First-principles data

With DFT (r2SCAN), we obtain for orthorhombic In2Cu2O5 [Pna21, no. 33] a directionally averaged linear thermal expansion coefficient αL at 100 K of 1.5 ×10⁻⁶ K⁻¹, a directionally averaged linear thermal expansion coefficient αL at 200 K of 4.3 ×10⁻⁶ K⁻¹, a directionally averaged linear thermal expansion coefficient αL at 300 K of 5.8 ×10⁻⁶ K⁻¹, a directionally averaged linear thermal expansion coefficient αL at 400 K of 6.6 ×10⁻⁶ K⁻¹, a directionally averaged linear thermal expansion coefficient αL at 500 K of 7.0 ×10⁻⁶ K⁻¹ and a directionally averaged linear thermal expansion coefficient αL at 700 K of 7.3 ×10⁻⁶ K⁻¹.